Computed values

PBEsol gives YVAl6 (space group I4mm, #107) a min. optical phonon freq. at Γ (imag. as negative) of 147.6 cm-1.
PET-OMat-S (machine-learned potential) gives PdNi3 (space group Pmmn, #59) a min. optical phonon freq. at Γ (imag. as negative) of 102.1 cm-1.
MACE-MPA-0 (machine-learned potential) gives In3GaAlAs5 (space group R3m, #160) a min. optical phonon freq. at Γ (imag. as negative) of 31.91 cm-1.
PBE+D3(BJ) predicts that Bi3SbSeTe5 (space group Pm) has a min. optical phonon freq. at Γ (imag. as negative) of 36.56 cm-1.